Simulation summary

At the DFT-PBEsol level, Zr4Al3 (space group P6/mmm) (remark: not checked against measurements) shows an electron-phonon coupling strength λ of 0.350, a transport electron-phonon coupling constant λtr along a of 0.341, a transport EPC constant λtr (c axis) of 0.377 and a logarithmic average phonon frequency ω_log of 19.0 meV.
According to RPBE, AuAl (space group P21/m) (remark: not checked against measurements) has an electron-phonon coupling strength λ of 0.424, a transport electron–phonon coupling strength λtr^xx, x along a of 0.422, a yy transport coupling constant λtr, with y parallel to b of 0.462, a λtr (zz) of 0.457 and a logarithmic average phonon frequency ω_log of 9.23 meV.